Computed values

HSE06 run on BeZnCd4S6 (Cm, #8) (remark: doubtful: it includes the strain energy of another functional's geometry) finished: alloy formation enthalpy from the Cmc21 parent compounds BeCd2S3 and ZnCd2S3 = 4.270 meV per atom